Calculated properties

Ag2CdSnS3Se (Cm) by r²SCAN+D3(BJ) (remark: doubtful: it includes the strain energy of another functional's geometry) → formation energy from the elements -0.45 eV atom⁻¹
Hf3AgGa2 (P4/mmm) by r²SCAN+D3(BJ) → formation energy from the elements -0.30 eV atom⁻¹